cubic perovskite cesium zinc trifluoride / PBEsol / B0: 77 GPa